{"compound": "oxygen vacancy with 2 incorporated hydrogen atoms near the interface of amorphous HfO2 on amorphous In2O3", "system": "5.4 Å into the amorphous HfO2 from interface 1", "method": "TASK", "remark": "one site in one model; one charge is only metastable; the same calculation in HSE06 missed its lab check", "transition level above valence band of amorphous In2O3 (+2/+1) [eV]": 4.01, "transition level above valence band of amorphous In2O3 (+2/0) [eV]": 2.43}